Formula  Case  Functional  Remark  Energy of adsorption on the initially bare film, per HF (negative when energetically favoured) [eV]
free-standing (112) slab of tetragonal (P42/nmc) ZrO2 with 8 cation layers  hkl in the 3.6 × 3.6 × 5.2 Å cell setting, 1 HF/37 Å² adsorbed on each face  r2SCAN on r2SCAN+rVV10 geometries  not checked against measurements; the bare film is only metastable; it may have no barrier to the lower form; only metastable  -2.754